Simulation summary

Q: What does diffusion Monte Carlo on cohesion (with LDA's fixed nodes) give for Cs₂S (Fm3̄m)?
A: The DMC cohesive energy is 2.74 eV atom⁻¹.
In experiments on Cs2S (Pnma), the cohesive energy is 2.74 eV per atom (heats of formation).

Task: estimate the r²SCAN result for HfAl₃Si (Pmmn).
Answer: crystallographic density Dx 5.69 g/cm³, energy relative to competing phases 23 meV/atom, energy of cohesion 4.69 eV atom⁻¹ and D(EF) 0.26 per eV per atom